Simulation summary

Formula & Symmetry & Case & Method & Remark & Mean distance to the nearest neighbour [Å] & Distance between the film's outermost nuclei [Å] & Shortest distance between two atoms [Å] \\
\hline
YRhGe & Pnma & (110) surface, 5.4 Å film & DFT (r2SCAN) & - & 2.552 & 4.431 & 2.346 \\
Pb2SeTe & P4/nmm & (101) surface, 8.4 Å film & hybrid DFT (HSE06) & - & 2.930 & 7.798 & 2.769 \\
(11-20)-oriented SnHgS$_2$ surface & R-3m, No. 166 & 5.4 Å slab & DFT (r2SCAN) & - & 2.651 & 4.010 & 2.342 \\
(110)-oriented ScZr$_4$Ru$_5$ surface & P4/mmm, No. 123 & 9.1 Å slab & DFT (r2SCAN) & - & 2.718 & 6.965 & 2.617 \\
(110)-oriented Rh$_2$ZnGe surface & Fm-3m, No. 225 & 4.2 Å slab & DFT (r2SCAN) & - & 2.543 & 2.505 & 2.514 \\
(100)-oriented perovskite GdVO$_3$ surface & - & 11.2 Å slab & DFT (PBEsol) & not the ground state & 2.009 & 10.16 & 1.876 \\
GdPtSi & I41md & (110) surface, 7.2 Å film & DFT (PBEsol) & - & 2.547 & 5.737 & 2.325 \\
(10-10)-oriented TeO$_3$ surface & R-3c, No. 167 & 5.7 Å slab & hybrid DFT (HSE06) & - & 1.809 & 6.543 & 1.753 \\